DFT results

crystal; space group; case; functional; result
Se₈S; C2; -; the study of doping limits (r2SCAN+rVV10, against HSE06's band edges); p-type doping limit above the valence-band top -0.50 eV
magnesium dimolybdate (001) surface; P2₁/c; -; r2SCAN; ionization energy 7.64 eV
V5Ni2Rh; P-4m2; -; r2SCAN; "density 7.86 g/cm³; energy above competing phases 28 meV/atom; cohesive energy 5.02 eV/atom; states at Fermi level 0.87 per eV per atom"
WTeS; Cm; -; r2SCAN+rVV10; energy of formation -0.47 eV/atom
CsLa5Ni12Ge12; P2/c; -; r2SCAN; "flatness of the equilibrium shape 3.72; share of the equilibrium shape on its main form of face 64 %; mean surface energy of the equilibrium shape 0.65 J/m²; formation energy of a 5 nm particle -0.481 eV per atom; sphericity of the equilibrium shape 0.69"
RuTa4N3; P-6m2; (20-23) surface; r2SCAN; surface energy 2.85 J/m2
Li₃Y₇Ge₂S₈; P1; -; HSEsol; computed band gap 0.53 eV
YZr₂N₃; I4/mmm; -; r2SCAN; "density 6.77 g/cm³; energy above competing phases 46 meV/atom; cohesive energy 6.90 eV/atom; states at Fermi level 0.25 per eV per atom"